First-principles data

| crystal | symmetry | system | functional | ionisation energy [eV] |
|---|---|---|---|---|
| ZrAuIn | F-43m | (100) surface, ending in half a plane of Au over ZrIn, from the bulk band edges | r2SCAN | 4.6 |
| IrV3O9 | C2/c | (10-1) surface, ending in O over O, from the bulk band edges | HSE06 | 7.6 |
| Ba2O8Si2Ti(100) | P4bm | outermost layer O, subsurface Ba, from the bulk band edges | r2SCAN | 6.5 |
| ureyite (CrNaO6Si2) | - | (11-1)-oriented surface, outermost layer NaO, subsurface SiO, from the bulk band edges | r2SCAN+U | 6.7 |
| GeO3Sr(012) | P2_1/c | outermost layer O, subsurface 3 O, from the bulk band edges | HSE06 | 7.6 |
| NiPSe3 | C2/m | (001) surface, ending in 3 Se over P, from the bulk band edges | r2SCAN+rVV10 | 5.7 |
| rhombohedral AlLaO3(11-20) | R-3c | outermost layer 2 O, subsurface O, from the bulk band edges | r2SCAN | 6.8 |
| Ag2Ga2SSe3(20-1) | C2 | outermost layer Ag, subsurface S, from the bulk band edges | HSE06 | 6.0 |